crystal & symmetry & method & remark & formation energy per atom [eV atom⁻¹] \\
\hline
ZnGaPS & R3m, No. 160 & GGA-PBEsol & - & -0.60 \\
Ba$_2$Sr$_2$Ag & P4/mmm, No. 123 & LDA & - & -0.06 \\
MgPdO3 & R-3 & AM05 & doubtful: it includes the strain energy of another functional's geometry & -1.27 \\
CaNiGeSi$_2$ & I4mm, No. 107 & MS2 & - & -0.35 \\
BeCdZn2Se4 & R3m & r²SCAN & - & -0.79 \\
Ba2CoGa & R3m & GGA-PBEsol & - & -0.09 \\
HfAg$_3$S$_4$ & P$\bar{4}$3m, No. 215 & GGA-PBEsol & - & -0.51 \\
Y4Te3 & R-3m & r²SCAN & - & -1.30 \\
ordered Na$_{0.5}$K$_{0.5}$Br & Fm$\bar{3}$m, No. 225 & RPA@r²SCAN & - & -1.87 \\
Au$_4$SrAs$_2$ & R$\bar{3}$m, No. 166 & PBEsol+D3(BJ) & doubtful: it includes the strain energy of another functional's geometry & -0.28 \\
SrLaPt$_2$Ge$_6$ & Amm2, No. 38 & PET-OMat-S (machine-learned potential) & - & -0.70 \\
CaMg$_2$Cu$_2$ & I4/mmm, No. 139 & optB88-vdW & - & -0.15 \\
gold copper gallium arsenide (Au₄CuGaAs) & P4/mmm, No. 123 & optB88-vdW & doubtful: it includes the strain energy of another functional's geometry & 0.04 \\
TlHSe & Pm, No. 6 & PET-OMat-S (machine-learned potential) & doubtful: it includes the strain energy of another functional's geometry & -0.19 \\
Al$_4$NAs$_2$P & R3m, No. 160 & HSE06 & - & -0.55 \\
AlB$_3$N$_4$ & P$\bar{4}$3m, No. 215 & LDA & - & -1.29 \\
WPt$_2$S$_6$ & C2/m, No. 12 & optB88-vdW & doubtful: it includes the strain energy of another functional's geometry & -0.44 \\
H$_3$OCl & R3m, No. 160 & SCAN+rVV10 & doubtful: it relaxed to a cell whose proportions differ from the given one's by over 8% & -0.99 \\
TiVGe & Pmmn, No. 59 & HSE06 & doubtful: it includes the strain energy of another functional's geometry & -0.69 \\
InGaAl4N3P3 & Cm & PET-MAD-S 1.6 (machine-learned potential) & - & -0.72 \\
NbTaS3Se & P3m1 & LDA & - & -1.12 \\
AgInP$_2$Se$_5$S & P1, No. 1 & rVV10 & - & -0.22 \\
Mg2AlNbO6 & Fm-3m & r²SCAN+rVV10 & - & -2.68 \\
CaLaNiCu & Amm2, No. 38 & r²SCAN+rVV10 & - & -0.14 \\
CuSnAs$_2$ & I$\bar{4}$2d, No. 122 & r²SCAN & - & -0.04 \\
CuInSnS$_4$ & I$\bar{4}$, No. 82 & optB88-vdW & - & -0.58 \\
CoRhF6 & R-3 & RPA@r²SCAN & doubtful: it includes the strain energy of another functional's geometry & -1.76 \\
TiMg$_2$ & P6/mmm, No. 191 & r²SCAN & - & 0.25 \\
Mg$_3$SSe$_2$ & P3m1, No. 156 & r²SCAN+D3(BJ)-ATM & - & -1.54 \\
BaLuAgSe3 & Cmcm & PET-OMAD-S (machine-learned potential) & - & -1.44 \\
HfZr$_2$S$_3$Se$_3$ & P3m1, No. 156 & rVV10 & - & -1.50 \\
Y6Si3TeS2 & C2/m & GGA-PBEsol & - & -1.35 \\